Calculations on CsInBr2 [Cmcm] with r²SCAN+rVV10 yield a magnetic moment per atom of 0.00 Bohr magnetons per atom.